[DFT-r2SCAN] SnAl₄Au₃Sr₂ [P-4m2]: DOS at the Fermi level = 0.38 per eV per atom
[r2SCAN+U+rVV10] CoO₂F₂ [P2/c]: hole effective mass along [001] = 14 m_0
[DFT-r2SCAN] Sn₄AuNi₃Y₂ [P-4m2]: ΔE_f = -0.50 eV per atom
[DFT-r2SCAN] Ca3IrAg2 [Cmmm]: ε_2^inter(0.5 eV) = 65, ε_2^inter(0.75 eV) = 52, ε_2^inter(1 eV) = 41, ε_2^inter(1.25 eV) = 26, ε_2^inter(1.5 eV) = 20, ε_2^inter(2 eV) = 11